Computed values

transition-state theory on optB88-vdW//r²SCAN+rVV10 run on bare W(110), bis(ethylbenzene)molybdenum adsorbed on a full inhibitor layer of ethanol (bound by EtOH → C2H5O* + ½ H2; 6.7 per nm²), less one molecule per cell,, 1.48 nm² cell, gas at 10 Pa (remark: not checked against measurements; a better pose may have been missed; the reference layer relaxed to a lower form; with estimated vibrations) finished: log10 of the equilibrium fractional coverage by the intact molecule, ignoring reactions (250 °C) = -9.1
transition-state theory on optB88-vdW//r²SCAN+rVV10 run on a-SiO₂ with a surface OH coverage of 4.1 per nm², butylphosphonic acid adsorbed, 1.45 nm² periodic slab, gas held at 10 Pa (remark: not checked against measurements; one patch of a glass that a learned potential made; the slab has a lower form) finished: log10 of the equilibrium fractional coverage by the intact molecule, ignoring reactions (250 °C) = -0.6
transition-state theory on ωB97M-V//r²SCAN+rVV10 run on amorphous Si₃N₄ film surface with NH₂ and NH site densities of 4.3 and 4.3 nm⁻², respectively, TiCl4 adsorbed on a full inhibitor layer of acetylacetone (enol) (bound by Hacac + NH2* → C5H7O2* + NH3; 3.4 per nm²), 1.16 nm² periodic slab, gas held at 10 Pa (remark: not checked against measurements; one patch of a glass that a learned potential made; the slab has a lower form; with estimated vibrations) finished: log10 of the equilibrium fractional coverage by the intact molecule, ignoring reactions (250 °C) = -4.2
transition-state theory on r²SCAN+rVV10 run on bare Ru(0001) slab, methoxo(methyl)bis(methylcyclopentadienyl)hafnium adsorbed on a full inhibitor layer of (dimethylamino)trimethylsilane (bound by SiMe3(NMe2) → SiC5H14N* + ½ H2; 1.9 per nm²), 1.57 nm² periodic slab, gas held at 10 Pa (remark: not checked against measurements; with estimated vibrations) finished: log10 of the equilibrium fractional coverage by the intact molecule, ignoring reactions (250 °C) = -9.2
transition-state theory on rev-vdW-DF2//r²SCAN+rVV10 run on bare Mo(110) slab, HfCl4 adsorbed on a full inhibitor layer of bis(dimethylamino)dimethylsilane (bound by SiMe2(NMe2)2 → SiC6H17N2* + ½ H2; 2.0 per nm²), 1.54 nm² periodic slab, gas held at 10 Pa (remark: not checked against measurements; it binds more strongly between the inhibitors; rates may be too high at low temperature; with estimated vibrations) finished: log10 of the equilibrium fractional coverage by the intact molecule, ignoring reactions (250 °C) = -9.2
transition-state theory on rev-vdW-DF2//r²SCAN+rVV10 run on Cu2O(100) with 5.6 bridging OH per nm² (a model of copper's native oxide), bis(ethylcyclopentadienyl)ruthenium adsorbed on a full inhibitor layer of acetic acid (bound by AcOH + OH* → C2H3O2* + H2O; 5.6 per nm²), less one molecule per cell,, 1.43 nm² cell, gas at 10 Pa (remark: not checked against measurements; with estimated vibrations) finished: log10 of the equilibrium fractional coverage by the intact molecule, ignoring reactions (250 °C) = -9.4
transition-state theory on HSE06-D3(BJ)//r²SCAN+rVV10 run on a-Al₂O₃ with a surface OH coverage of 7.2 per nm², MoO2Cl2 adsorbed on a full inhibitor layer of phenol (bound by phenol + OH* → C6H5O* + H2O; 3.6 per nm²), 1.11 nm² periodic slab, gas held at 10 Pa (remark: not checked against measurements; one patch of a glass that a learned potential made; the slab has a lower form; with estimated vibrations) finished: log10 of the equilibrium fractional coverage by the intact molecule, ignoring reactions (400 °C) = -8.1
transition-state theory on optB88-vdW//r²SCAN+rVV10 run on pristine (100) surface of TiN, TiCl4 adsorbed on a full inhibitor layer of aniline (bound by aniline → C6H6N* + ½ H2; 4.5 per nm²), less one molecule per cell,, 1.78 nm² periodic slab, gas held at 10 Pa (remark: not checked against measurements; with estimated vibrations) finished: log10 of the equilibrium fractional coverage by the intact molecule, ignoring reactions (250 °C) = 0.0
transition-state theory on r²SCAN+rVV10 run on amorphous HfO2 with 6.7 OH per nm², tetrakis(dimethylamido)hafnium adsorbed on a full inhibitor layer of butylamine (bound by BuNH2 + OH* → C4H10N* + H2O; 4.2 per nm²), 1.19 nm² cell, gas at 10 Pa (remark: not checked against measurements; one patch of a glass that a learned potential made; with estimated vibrations) finished: log10 of the equilibrium fractional coverage by the intact molecule, ignoring reactions (250 °C) = -9.0
transition-state theory on HSE06-D3(BJ)//r²SCAN+rVV10 run on 2×1 reconstruction of Si(100) with one OH and one H coadsorbed on each dimer and OH at the same end of every dimer in a row, (dimethylamino)trimethylsilane adsorbed, 1.18 nm² periodic slab, gas held at 10 Pa (remark: not checked against measurements) finished: log10 of the equilibrium fractional coverage by the intact molecule, ignoring reactions (250 °C) = -6.3
transition-state theory on r²SCAN+rVV10 run on pristine (100) surface of TiC, HfCl4 adsorbed on a full inhibitor layer of butanethiol (bound by BuSH → C4H9S* + H*; 2.5 per nm²), less one molecule per cell,, 1.21 nm² periodic slab, gas held at 10 Pa (remark: not checked against measurements; with estimated vibrations) finished: log10 of the equilibrium fractional coverage by the intact molecule, ignoring reactions (250 °C) = 0.0
transition-state theory on rev-vdW-DF2//r²SCAN+rVV10 run on bare Cu(111) slab, butylsilane adsorbed, 0.88 nm² periodic slab, gas held at 10 Pa (remark: this method missed its lab check on desorption) finished: log10 of the equilibrium fractional coverage by the intact molecule, ignoring reactions (250 °C) = -8.5
transition-state theory on r²SCAN+rVV10 run on amorphous Ta2O5 with 4.7 OH per nm², MoCl5 adsorbed on a full inhibitor layer of butanethiol (bound by BuSH + OH* → C4H9S* + H2O; 3.1 per nm²), 1.27 nm² cell, gas at 10 Pa (remark: not checked against measurements; one patch of a glass that a learned potential made; other bonds change too; the slab has a lower form; with estimated vibrations) finished: log10 of the equilibrium fractional coverage by the intact molecule, ignoring reactions (400 °C) = -3.5